Task: estimate the rev-vdW-DF2 result for a 2D sheet of γ-InSe (3-layer-thick film).
Answer: hole effective mass (harmonic mean over directions) 1.452 m_0